DFT results

At the r2SCAN level, the recoil ejection of Ge from the surface of p(2×2)-reconstructed Ge(100) slab (initially adsorbate-free, tilted dimers) with O added at a surface density of 0.8 nm⁻² (Ge kicked along the outward surface normal, bonded to the surface by 2 Ge-Ge and 1 Ge-O bonds, 0.07 Å beneath the topmost atom, 1.28 nm² supercell, T = 0 K) (remark: Bader's method divides the host's own bonds unreliably) shows a net atomic charge from Bader analysis of the Ge atom about to be kicked of 0.64 e and a mean Bader charge ⟨q_Ge⟩ of its bonding partners before the recoil of -0.08 e.